DFT results

1. bare W(110) versus amorphous Si3N4 with 4.3 NH2 and 4.3 NH per nm², initial uptake of MoCl5 after the inhibitor pyrrole (100 Pa; a full layer wherever it stays), precursor at 10 Pa: transition-state theory on rev-vdW-DF2//r2SCAN+rVV10 (no better than guessing on published processes) (remark: this method missed its lab check on sticking probabilities; first steps on ideal surfaces, not a film's selectivity; one patch of a glass that a learned potential made; the limits are for a further step that takes 1 s or no time; the slab has a lower form; this approach missed its lab check on selectivity; uptake on Si3N4 is rough; uptake on W(110) is rough) lower limit of log10 r_uptake(W(110)) − log10 r_uptake(Si3N4) at 400 °C -1.8, lower limit of log10 r_uptake(W(110)) − log10 r_uptake(Si3N4) at 550 °C -2.5, upper limit of log10 of the uptake rate on W(110) over that on Si3N4 at 400 °C 0.5, upper limit of log10 of the uptake rate on W(110) over that on Si3N4 at 550 °C -1.5